Calculated properties

formula; space group; case; theory; remark; result
monoclinic HfO2; -; cobalt incorporated on the hafnium sublattice, charge -2, spin 3/2, about C1 symmetry, nucleus: O with 3 Hf at 2.10 to 2.19 Å and 1 Co at 2.22 Å, 2.22 Å from the atom with the most spin; hybrid DFT (HSE06); -; N_p↑ − N_p↓ in the atom's PAW sphere 0.018 electrons
the gas-phase abstraction MoOCl4 + H → MoOCl3 + HCl; -; -; ωB97M-V//ωB97X-D3(BJ); this method missed its lab check on activation energies; activation enthalpy at 298 K relative to the separated reactants on the doublet surface 3.8 kJ/mol
hydrogenated amorphous silicon nitride (SiN:H) with 20% H (modelled as Si44N62H26); -; reaction Si-N + NH3 → Si-NH2 + H-N of one molecule with one Si-N bond, at one 1.71 Å bond picked as typical, with the attacked Si bonded to 4 N, and the leaving N to 3 Si at angles of 111° and 131° to the bond; r2SCAN+rVV10; "barely checked against measurements; the glass is a bond-switching model; probably about 0.2 eV too low, to judge by coupled cluster on molecules; the attacked bond doesn't fully break"; "E_TS (vs. free gas + empty glass) 3.34 eV; reaction barrier measured from the molecule's most stable state beside the bond 2.35 eV"
surface reaction cyclo[C(CH2CH3)(SiH2)CHCHCHCH]* → cyclo[C(CH2CH3)(SiH)CHCHCHCH]* + H* over the Si-terminated (111) plane of CoSi2; -; -; optB88-vdW//rev-vdW-DF2; not checked against measurements; energy change of the surface reaction, each species adsorbed on its own -0.49 eV
CH3O-covered Rh(111); -; slab cell with a surface area of 1.01 nm²; rev-vdW-DF2; -; "adsorbate formation energy, averaged over all adsorbates at 7.9/nm², with respect to CH4(g), H2O(g) and H2(g) 1.06 eV; adsorbate formation energy, averaged over all adsorbates at 8.9/nm², with respect to CH4(g), H2O(g) and H2(g) 1.20 eV; adsorbate formation energy, averaged over all adsorbates at 9.9/nm², with respect to CH4(g), H2O(g) and H2(g) 1.39 eV"
CaCdPb intermetallic; P-62m; crystal structure from r2SCAN; r2SCAN+SOC; -; average Fermi velocity 5.55 ×10⁵ m/s
one Rh atom on free-standing monolayer 1T-ZrS2 with one S vacancy in the upper face; -; at the transition state for passing through; r2SCAN+rVV10; -; "Δz from the sheet mid-plane (positive upward) 0.17 angstrom; electrons lost by Rh according to Bader charge analysis -0.38 e; shortest rhodium–zirconium distance 2.50 angstrom; shortest rhodium–sulfur distance 2.62 angstrom; deformation energy, E_def, of the 2D sheet 0.40 eV"
reaction of an adsorbed hydrogen atom with Ti(CH3)Cl3* to produce surface-bound TiCl3 and CH4 species on the Si-terminated C49-TiSi2(021) facet (unit cell with a < c < b); -; -; RPBE//rev-vdW-DF2; "a lower minimum lies just before the saddle; DFT didn't follow the whole path"; activation barrier from reactants adsorbed at infinite separation 0.93 eV
reaction COI2(g) + e⁻ → CI2⁻(g) + O(g); -; -; B2GP-PLYP-D3(BJ)//ωB97X-D3(BJ); not checked against measurements; 0 K thermochemical threshold energy 5.14 eV
GaN (wurtzite), Mg content 16.7% and Hf content 16.7% of cation sites; -; (0001) film, ε_xx = ε_yy = -2%, single SQS cell (Ga32Mg8Hf8N48), single ferroelectric domain; DFT (r2SCAN); the same calculation in r2SCAN+rVV10 missed its lab check; effective piezoelectric coefficient d33,f of a clamped film along the film normal 3.28 pm/V
Ni; Fm-3m; Al_Ni at the 1/2⟨110⟩ edge dislocation, 1/2⟨110⟩(111) slip system, dislocation line along ⟨112⟩, one defect every 8.7 Å along the dislocation; RPBE; -; "Al nearest-neighbour distance at the dislocation core 2.44 angstrom; Löwdin atomic charge of Al at the dislocation core -0.88 e; local magnetic moment of Al at the dislocation core (Hirshfeld partitioning) 0.06 Bohr magnetons; distance from the dislocation core center to the most stable site 1.9 angstrom; excess Voronoi volume of the lowest-energy site, evaluated in the undecorated dislocation core 5.5 %"
amorphous InGaZnO4 (cooled at 270 K/ps); -; O atom (bonded to 1 In, 1 Ga and 1 Zn at 1.81 to 2.10 Å), defect-free, quenched sample 4; HSE06 on r2SCAN geometries; "such values missed their lab check; a learned potential made the glass"; ¹⁷O quadrupolar coupling constant C_Q 3.54 MHz